Mo(N(CH3)2)3N adsorbed on Mo/N-terminated β-Mo2N(001)
functional: rev-vdW-DF2
shortest bond from adsorbate Mo to surface Mo: 2.94 Å
shortest bond from adsorbate N to surface Mo: 2.04 Å
longest Mo-N bond length within the adsorbate: 2.24 Å
longest C-N bond length within the adsorbate: 1.47 Å

MoO(C2H5)Cl3/Mo(110)
functional: rev-vdW-DF2
remark: some starts fell apart, so it may be short-lived
shortest bond from adsorbate Mo to surface Mo: 2.67 Å
shortest bond from adsorbate Cl to surface Mo: 2.50 Å
shortest bond from adsorbate O to surface Mo: 2.08 Å
Mo-C bond length within the adsorbate: 2.18 Å
C-C bond length within the adsorbate: 1.52 Å
longest Mo-Cl bond length within the adsorbate: 2.64 Å